DFT results

BaZnCu2P2 (#164) by PET-OMat-S (machine-learned potential) (remark: without LO-TO splitting) => highest zone-center phonon 256 cm-1
ZnVN2 (#166) by r2SCAN+D3(BJ)-ATM => formation energy -0.5 eV/atom
ordered Si0.25Ge0.75 (#160) by LDA => formation energy 0.0 eV/atom
YTi2Al4 (#139) by HSE06 (remark: doubtful: it includes the strain energy of another functional's geometry) => formation energy -0.5 eV/atom